Simulation summary

[DFT (r2SCAN)] TiCe4O4Se4 in C2/m, no. 12: states at the Fermi level = 0.78 per eV per atom
[DFT (r2SCAN)] Sn4Cu in I4/mmm, no. 139: states at the Fermi level = 0.49 per eV per atom
[DFT (r2SCAN)] Rh2NiTe4 in Fd-3m, no. 227: states at the Fermi level = 0.34 per eV per atom
[DFT (r2SCAN)] RhLi4H5 in I4/mmm, no. 139: states at the Fermi level = 0.14 per eV per atom